formula & case & functional & net spin moment (charge +1) [μB] & net spin moment (charge 0) [μB] & net spin moment (charge -1) [μB] \\
\hline
AlN (aluminium nitride) & complex of yttrium incorporated on the aluminum sublattice and titanium incorporated on the aluminum sublattice & HSE06 & 0 & 1 & 2 \\